Computed values

## Cd<sub>2</sub>HgSSe<sub>2</sub>(010) slab (space group Cmc2<sub>1</sub>, No. 36), 7.4 Å thick
DFT (PBEsol) results
ionization energy: 5.64 eV

## BaMg<sub>3</sub>(0001) slab (space group P6<sub>3</sub>/mmc, No. 194), 5.4 Å thick
HSE06 hybrid DFT results
remark: doubtful
calculated smallest direct gap: 0.317 eV